Calculated properties

Task: estimate the HSE06 hybrid DFT result for Ti2AlC MAX phase (space group P63/mmc) (+1% uniaxial strain along [0001]).
Answer: volume 13.8 Å³ per atom

Q: What does GGA-PBEsol give for monoclinic ordered Li0.5Na0.5BiSe2 (space group P2/m)?
A: The volume is 25.0 Å³ per atom.

Task: estimate the HISS result for trigonal BaIrSrZn6 (space group P3m1).
Answer: volume 21.6 Å³ per atom

Q: What does r2SCAN meta-GGA give for monoclinic ordered In0.6Al0.4P0.2Sb0.8 (space group C2) (ε_biax = -1.5% in the (001) plane)?
A: The volume is 30.0 Å³ per atom.